{"compound": "Y5AgAu4", "space_group": "P4/mmm", "method": "r²SCAN", "ρ × λ (worst axis) [×10⁻¹⁶ Ω m²]": 16.5}